* YCuAu4Ga2 in R-3m: r2SCAN meta-GGA formation energy -0.41 eV/atom
* intermetallic LaHf2Fe9 in No. 166: r2SCAN meta-GGA states at the Fermi level per eV per atom of its element (La 5d) 0.31, states at the Fermi level per eV per atom of its element (La 4f) 0.056, states at the Fermi level per eV per atom of its element (Hf 5d) 0.34, states at the Fermi level per eV per atom of its element (Fe 3d) 0.42